First-principles data

Calculations on N2TaWZr2 in P4mm, tetragonal with GGA-PBEsol yield an E_f of -0.57 eV/atom.
Calculations on Ti4CN3 in Pm-3m with LDA yield an E_f of -1.91 eV/atom.
Calculations on AgAlCu in F-43m, cubic with SevenNet-0 (machine-learned potential) yield an E_f of 0.05 eV/atom.
Calculations on Ag3Pt in Pmmm, orthorhombic with GGA-PBEsol yield an E_f of 0.01 eV/atom.
With PET-OMAD-S (machine-learned potential), we obtain for BGaP2 in P-4m2, tetragonal an E_f of -0.23 eV/atom.
With GGA-PBEsol, we obtain for LaRuSi in P4/nmm, tetragonal an E_f of -0.80 eV/atom.
With PET-OMAD-S (machine-learned potential), we obtain for Na4IBr3 in Pm-3m an E_f of -1.57 eV/atom.
With PET-MAD-S 1.6 (machine-learned potential), we obtain for NbWC in P4/nmm an E_f of -0.43 eV/atom.
Calculations on Ru2TaTi in P-6m2, hexagonal with GGA-PBE (remark: doubtful: it includes the strain energy of another functional's geometry) yield an E_f of -0.13 eV/atom.
With RPBE, we obtain for N3Ta2V in P-6m2, hexagonal an E_f of -1.15 eV/atom.
With LAK, we obtain for GeSSe in P3m1 (remark: doubtful: it includes the strain energy of another functional's geometry) an E_f of -0.11 eV/atom.
With LDA, we obtain for AlCu2Ni in F-43m, cubic an E_f of -0.28 eV/atom.
With r²SCAN, we obtain for AlCuPt in Imm2, orthorhombic (remark: doubtful: it includes the strain energy of another functional's geometry) an E_f of -0.65 eV/atom.
With GGA-PBEsol, we obtain for lanthanum hexaboride in Pm-3m, cubic an E_f of -0.56 eV/atom. Measurements on it find a formation enthalpy of -400 kJ/mol, or -0.592 eV/atom (cubic hexaboride).
With LDA, we obtain for LiMgPdSn in F-43m an E_f of -0.64 eV/atom.
Calculations on Ti3Pt in Pm-3n with LDA yield an E_f of -0.71 eV/atom.